First-principles data

partially Cl-exchanged GaN(10-10) (1.0 OH per nm² replaced by Cl), originally with one OH on each top Ga and one H on each top N (0.99 nm² supercell) was studied in r2SCAN+rVV10, where its back bonds broken per computational cell equals 0.